Calculated properties

We ran a collision-limit estimate on ωB97M-V//PBE0-D3(BJ) on the gas-phase reaction Ni(CO)3(PEt3) → Ni(CO)3 + PEt3 (remark: not checked against measurements; unsure, as CCSD(T) disagrees) and found that its maximum possible log10 k∞ at 200 °C, k∞ in s⁻¹ is 4.4, its maximum possible log10 k∞ at 300 °C, k∞ in s⁻¹ is 7.1 and its maximum possible log10 k∞ at 400 °C, k∞ in s⁻¹ is 8.9. When a Si_3≡Si• defect near the interface of the Hf0.5Zr0.5O2/SiO2/Si(001) stack (0.7 Å deep in Si, interface 4, bottom Si(001)/SiO2 interface) is calculated with HSE06 hybrid DFT (remark: one site in one model; this method failed its lab check), the defect effective U parameter centered on charge state 0 is 0.86 eV. We ran rev-vdW-DF2//r²SCAN+rVV10 on the reaction SiMe2(NMe2)2 → SiMe2(NMe2)* + NMe2* (dissociative adsorption) on bare α-Al2O3(0001) (1.37 nm² cell) (remark: not checked against measurements) and found that its precursor-state adsorption energy before reaction (negative = bound) is -2.22 eV, its ΔE_rxn from the separated reactants to the product is -2.40 eV and its reaction energy relative to the separated reactants, product at the best site found is -2.72 eV. We ran rev-vdW-DF2//r²SCAN+rVV10 on initially clean amorphous InGaZnO4 with 1.7 O atoms per nm² replaced by S (periodic surface cell, 1.16 nm² in area) (remark: one patch of a glass that a learned potential made) and found that its ΔV_vac relative to the unmodified surface, referenced to the bulk-like potential in the slab interior is 0.04 eV. When ZrCp(NMe2)3 adsorbed on amorphous SiO2 with 4.1 OH per nm² (coverage 0.69 per nm², intact) is calculated with RPBE-D3//r²SCAN+rVV10 (remark: the same calculation in r2SCAN+rVV10 missed its lab check; one small patch, and a learned potential made the glass; the surface is metastable, as it has a lower form; at best metastable, as a reacted form is lower in r2SCAN+rVV10), the E_slab+ads − E_slab − E_ads,free is -1.32 eV. When the Nb-In compound Nb3In (Pm-3n) (DFT-r2SCAN optimised crystal structure) is calculated with LAK (remark: the lattice has imaginary phonons at 295 K in one or more functionals), the specific Sharvin conductance, (001) plane is 0.813 ×10¹⁵ S/m², the specific Sharvin conductance, (110) plane is 0.852 ×10¹⁵ S/m² and the specific Sharvin conductance, (111) plane is 0.864 ×10¹⁵ S/m². When antipolar Hf0.5Zr0.5O2 (orthorhombic, Pbca, No. 61) with cation-site occupancies of 6.25% Y and 6.25% Sc and a compensating O-site vacancy fraction of 3.12% (fully relaxed, single Hf14Zr14Y2Sc2O62 SQS) is calculated with HSE06 on r²SCAN+rVV10 geometries (remark: not checked against measurements), the computed band gap (counting any defect levels) is 5.31 eV. When CCHCCHCHO(ads) on Ru(0001) is calculated with rev-vdW-DF2, the nearest surface Ru distance from adsorbate C is 2.00 Å, the nearest surface Ru distance from adsorbate O is 2.03 Å, the longest C-C bond length in the adsorbate is 1.46 Å, the longest C-H bond length in the adsorbate is 1.11 Å and the C–O bond distance in the adsorbate is 1.31 Å. We ran DD-PBE0 on HSE06 geometries on an Al self-interstitial in w-AlN (charge 0, spin 1/2, about Cs symmetry, nucleus: Al with 3 N at 1.89 to 1.94 Å and 1 Al at 2.30 Å, with the most spin) (remark: the isotropic part lacks core polarization) and found that its ²⁷Al Fermi contact coupling A_iso is 155 MHz and its ²⁷Al anisotropic hyperfine constant b (A∥ = a + 2b) is 14.6 MHz. When Mo_3 supported on Si(100)(2×1)-F, two F per dimer (one on each dimer atom) (most stable isomer identified, with any surface reaction) is calculated with rev-vdW-DF2 (remark: the same calculation in r2SCAN+rVV10 missed its lab check; an atom lies within the surface; includes the cost of raising sunken adatoms to the surface; it reacts with the surface, and a lower structure may well be missing), the energy per atom to break the cluster up completely into isolated adatoms on the surface is 1.06 eV. We ran r²SCAN+rVV10 on tricarbonyl(trimethylenemethane)ruthenium adsorbed on a full inhibitor layer of acetic acid (bound by AcOH + OH* → C2H3O2* + H2O; 5.7 per nm²) on OH-terminated wz-CoO(0001), 5.7 bridge-bonded OH per nm², a model for cobalt's native oxide (1.40 nm² of surface per supercell) and found that its closest C···H contact, C of the molecule to H of an inhibitor is 2.58 Å, its height of the precursor's Ru relative to the undisturbed layer's topmost non-H atom is 3.2 Å and its net QTAIM (Bader) charge of the adsorbed species is 0.00 e. When the reaction O-H* + MoCp2H2 → O-MoH(C5H5)2* + H2 (MoCp2H2 = bis(cyclopentadienyl)dihydridomolybdenum) on amorphous MoO3, OH coverage 4.1 nm⁻² (native MoOx model) (1.46 nm² of surface per supercell) is calculated with rev-vdW-DF2//r²SCAN+rVV10 (remark: not checked against measurements; one patch of a glass that a learned potential made), the reaction energy between isolated reactants and isolated products is -1.16 eV. We ran HSEsol on Fe on Ga's site in wurtzite GaN (P63mc) (in its lowest form at each charge) (remark: not checked against measurements) and found that its relaxation volume of the defect with charge 0 is 0.9 Å^3, its rate of change of formation energy with (001) in-plane biaxial tensile strain at charge 0 is -22 meV/% and its strain coefficient of the formation energy for uniaxial stress along [100], tension positive, charge state q = 0 is -7 meV/%. When zinc blende GaN with As on 8.33% of the anion sites (stress-free, Ga48N44As4 cell) is calculated with r²SCAN+rVV10 (remark: not checked against measurements), the unit-cell parameter a is 4.581 Å. When interstitially incorporated Al in amorphous SiO2 (for q = 0, averaged over cells with only the lowest-energy site of each counted) is calculated with PBEsol on r²SCAN geometries (remark: not checked against measurements; a learned potential made the glass), the solution energy referenced to bulk Al is 1.81 eV and the incorporation energy relative to an isolated Al atom is -2.00 eV. We ran r²SCAN-D4//PBE0-D3(BJ) on the gas-phase reaction ZrEt4 + H2O → ZrEt3(OH) + C2H6 (remark: not checked against measurements) and found that its molar enthalpy of reaction, Δ_rH_m, at 298 K is -196.2 kJ mol⁻¹. When O on Sb's site in free-standing monolayer antimonene (buckled honeycomb) is calculated with r²SCAN+rVV10 (remark: such values missed their lab check), the (1+/0) donor level above the valence band is -0.14 eV, the (1+/0) donor level below the conduction band is 1.64 eV, the (+1/0) charge transition level relative to the vacuum level is -5.21 eV, the (0/1−) acceptor level above the valence band is 1.13 eV, the (0/1−) acceptor level below the conduction band is 0.37 eV and the (0/-1) charge transition level relative to the vacuum level is -3.94 eV. We ran r²SCAN+rVV10 on a freestanding HfO2 membrane with (101) faces and 8 cation layers, derived from the centrosymmetric Pbcn polymorph (Miller indices referred to a 4.9 × 5.7 × 5.2 Å cell, 3 H2O adsorbed per 41 Å² surface cell on each side) (remark: not checked against measurements) and found that its average cation Bader charge in cation layer 1 from the surface (averaged over both surfaces) is 2.67 e, its average cation Bader charge in cation layer 2 from the surface (averaged over both surfaces) is 2.68 e, its average cation Bader charge in cation layer 3 from the surface (averaged over both surfaces) is 2.67 e and its average cation Bader charge in cation layer 4 from the surface (averaged over both surfaces) is 2.67 e. We ran transition-state theory on ωB97M-V//r²SCAN+rVV10 on the reaction O-H* + Ru(EtCp)(NC4H4) → O-Ru(NC4H4)* + EtCpH (Ru(EtCp)(NC4H4) = (ethylcyclopentadienyl)(pyrrolyl)ruthenium) on a-Ta2O5 slab with 4.7 surface OH per nm² (at a gas pressure of 10 Pa, in a 1.27 nm² simulation cell) (remark: r2SCAN+rVV10 missed its lab check on sticking probabilities; one patch of a glass that a learned potential made; the slab has a lower form; with estimated vibrations) and found that its log10 of the rate constant from the adsorbed state in s⁻¹ at 250 °C is -11.1. When polar Pca2₁ ZrO2 with cation-site fractions of 6.25% Lu and 6.25% Ta (fully relaxed, single Zr28Lu2Ta2O64 SQS) is calculated with HSE06 hybrid DFT, the ε_r^S (static, mean) is 24.9, the static dielectric tensor component ε_11 at fixed strain, with 1 along the long axis a is 21.1, the ε_22(0), electronic plus ionic, at fixed strain is 27.2 and the static k value along the polar c axis at fixed strain is 26.5. We ran r²SCAN+rVV10 on a polar o-phase (Pca21) ZrO2 (111) film with 5 layers of metal ions and vacuum on both sides (polar axis ∥ c, H2O adsorbed on both sides (4 per side per 46 Å² cell), the positive side losing 1 H⁺ per cell to the negative side) (remark: not checked against measurements; some molecules are loosely bound and turn easily; sensitive to the arrangement of H; the k-mesh can miss a band edge) and found that its ionization energy (IE) of the surface toward which the polarization points is 6.32 eV, its ionization energy (IE) at the face with negative polarization charge is 5.48 eV, its depth of the conduction band minimum below the vacuum level of the positive polar face is 1.85 eV, its electron affinity (negative polarization face) is 1.01 eV and its computed band gap (counting any surface states) is 4.47 eV. When the reaction Rh(s) + O2(g) → RhO2(s) is calculated with optB88-vdW//rev-vdW-DF2 (remark: not checked against measurements), the reaction energy from total electronic energies is -3.05 eV, the reaction Gibbs energy at 200 °C with all gaseous species at partial pressures of 1 bar is -2.07 eV, the reaction Gibbs energy at 300 °C with all gaseous species at partial pressures of 1 bar is -1.87 eV and the reaction Gibbs energy at 400 °C with all gaseous species at partial pressures of 1 bar is -1.68 eV. When tetragonal P42/nmc ZrO2 with Sr substituting 6.25% of the cation sites and charge-compensating vacancies on 3.12% of the O sites (fully relaxed, single Zr30Sr2O62 SQS) is calculated with DFT (PBEsol) (remark: the same calculation in r2SCAN+rVV10 missed its lab check), the energy above the polar orthorhombic phase (Pca2_1) is -14.3 meV per formula unit. We ran PBEsol on HSE06 geometries on interstitial H (charge -1; 0.6 Å into the amorphous SiO2 from the interface; nearest its centre are H at 0.0 Å, O at 1.0 Å and C at 1.9 Å) in a stack of SiO2/4H-SiC(1-100) interface (remark: atoms' shifts narrowly missed their lab check; one small model of the interface; the H stays a proton, with its electrons on the stack's own atoms) and found that its initial-state O 1s BE shift due to the defect for the atom with the lower of 2 distinct values 3.3 Å from its center is -1.04 eV, its initial-state O 1s core-level shift (CLS) in binding energy due to the defect for a single atom at 3.3 Å from its centre (higher in value of 2 inequivalent sites there) is -0.43 eV and its initial-state Si 2p XPS shift produced by the defect at a single atomic site 3.4 Å from its center is -0.42 eV. We ran ωB97M-V without VV10//ωB97X-D3(BJ) on gaseous ZnHCl (name: chlorohydridozinc) and found that its permanent dipole moment (PDM) is 1.82 D. We ran r²SCAN+rVV10 on the reaction In-O + H2O → In-OH + H-O of one molecule with one In-O bond in a-In2O3 (lowest value found among bonds of this type) (remark: this method missed its lab check on reaction energies; a learned potential made the glass; the search is unsure in glasses with a metal; the attacked bond doesn't fully break) and found that its reaction energy relative to the gas-phase molecule and the pristine glass (negative = exothermic) is -0.67 eV. When a vacant P site in cubic InP (F-43m) (charge 0, spin 1/2, about D2d symmetry, nucleus: In with 3 P at 2.57 to 2.65 Å, with the most spin, mean of 4 alike) is calculated with PBEsol on HSE06 geometries (remark: this charge is never the stable one; a mean over unlike nuclei or directions), the spin density integrated over the atom's Voronoi cell is 0.109 electrons. When an Y-on-Zr substitution in HfZrO4 (hafnium zirconium oxide) (Cmmm) is calculated with r²SCAN with HSE06 band edges + a polaron self-interaction correction (remark: such peaks were too low in GaN; this method missed its lab check on levels), the emission maximum assuming radiative electron capture by a center of charge 0 is 3.60 eV. When Si-terminated HfSi(210) (lattice constants b < c < a) with adsorbed CNH is calculated with rev-vdW-DF2, the nearest surface Si distance from adsorbate C is 2.01 Å, the nearest surface Hf distance from adsorbate C is 2.15 Å, the nearest surface Hf distance from adsorbate N is 2.30 Å, the C–N bond distance in the adsorbate is 1.38 Å and the N–H bond distance in the adsorbate is 1.03 Å. We ran r²SCAN ΔSCF on r²SCAN+rVV10 geometries on an Al atom (in C2H6Al; bonded to 2 C, and to 3 N of the surface) of the adsorbed product of the step N-H* + AlMe3 → N-AlMe2* + CH4 on β-Si3N4(0001) (6.0 NH2/nm², 6.0 NH/nm²) (at a coverage of 0.67/nm²) (remark: not checked against measurements; the product may have lower forms) and found that its Al 2p3/2 XPS binding energy relative to that of Al with 3 C neighbours in trimethylaluminium vapour is -2.66 eV, its initial-state part of the Al 2p3/2 shift (relative to Al bonded to 3 C in gaseous AlMe3) is -1.12 eV and its final-state (screening) part of the Al 2p3/2 shift (relative to Al bonded to 3 C in gaseous AlMe3) is -1.54 eV. When Cs (Im-3m) (r2SCAN structure) is calculated with PBEsol + Boltzmann transport with a constant mean free path (remark: the same calculation in r2SCAN missed its lab check), the normal Hall coefficient at 295 K (low field, negative for n-type conduction) is -7.37 ×10⁻¹⁰ m³/C. When the reaction Zn(dmap)* → Zn* + dmap* on Ni(111) (dmap: 1-dimethylamino-2-propoxide) is calculated with rev-vdW-DF2 (remark: this method missed its lab check), the activation energy (E_a) relative to the adsorbed reactant state is 0.62 eV.